DFT results

a (101)-oriented LiTa4Os5 surface [C2/m] was studied in r²SCAN, where its E_surf equals 2.85 J/m².

Within r²SCAN, the (112) surface of Ta4PtZn2 [I4/mmm] is found to have an E_surf of 2.26 J/m².

The (001) surface of NaCaPr6Ni16In16 [C2/m] (no spin) was studied in GGA-PBEsol, where its E_surf equals 0.71 J/m².

Within r2SCAN+rVV10, a (10-1)-oriented Rh3Bi4 surface [C2/m] (remark: perhaps lowered by a distortion) is found to have an E_surf of 0.95 J/m².

a (112)-oriented ordered TaCoGe0.5Si0.5 surface [P2_1/m] (NSP calculation) was studied in r²SCAN, where its E_surf equals 2.50 J/m².

a (0001)-oriented Tl2CdO2 surface [R-3m] was studied in r²SCAN, where its E_surf equals 0.03 J/m².

Within r²SCAN, a (10-11)-oriented Sc6Cu6Be14Zn3 surface [R-3m] is found to have an E_surf of 1.98 J/m².

a (11-21)-oriented TaMnGe surface [P-62m] was studied in r²SCAN, where its E_surf equals 1.87 J/m².

The (100) surface of TlSr2TaO6 [P21/c] was studied in r²SCAN, where its E_surf equals 1.04 J/m².

a (111)-oriented Co3Si7 surface [Im-3m] (NSP calculation) was studied in r²SCAN (remark: may be polar), where its E_surf equals 1.59 J/m².

a (001)-oriented Ni6RuZn surface [P4/mmm] was studied in r²SCAN, where its E_surf equals 2.19 J/m².

a (114)-oriented scheelite-type NaBiMo2O8 surface [I-4] was studied in r2SCAN+rVV10, where its E_surf equals 0.63 J/m².

Within r²SCAN, a (101)-oriented Li2MgSiSe4 surface [I-4] (remark: may be polar) is found to have an E_surf of 0.51 J/m².

a (331)-oriented spinel CdGa2O4 surface [Fd-3m] was studied in r²SCAN (remark: may be polar), where its E_surf equals 1.41 J/m².

a (01-12)-oriented SrMgSbI surface [P3m1] was studied in r²SCAN, where its E_surf equals 0.32 J/m².

The (310) surface of YNi7O12 [Im-3] was studied in r²SCAN, where its E_surf equals 1.61 J/m².

Within r²SCAN, a (31-1)-oriented Li2Mg3Hg3SiS9 surface [Cm] is found to have an E_surf of 0.47 J/m².

Within r²SCAN, a (110)-oriented GaTaO4 surface [Pbcn] is found to have an E_surf of 1.15 J/m².

a (011)-oriented Zr2TiN surface [Immm] was studied in r²SCAN, where its E_surf equals 2.18 J/m².

a (121)-oriented LaRhO3 surface [Pnma] was studied in GGA-PBEsol, where its E_surf equals 1.44 J/m².

a (100)-oriented TiVAl2 surface [I4/mmm] was studied in r²SCAN, where its E_surf equals 1.81 J/m².

Within r²SCAN, a (01-12)-oriented Co2AgTe surface [P-3m1] (remark: perhaps lowered by a distortion) is found to have an E_surf of 0.25 J/m².

a (115)-oriented Th8Zn5Ga3Si10 surface [Amm2] was studied in r²SCAN, where its E_surf equals 1.11 J/m².

Within r2SCAN+rVV10, the (011) surface of GaAs [Pnma] is found to have an E_surf of 0.55 J/m². Experiment gives GaAs (zinc-blende, F-43m) a surface energy of 0.86 J/m² ((110) face).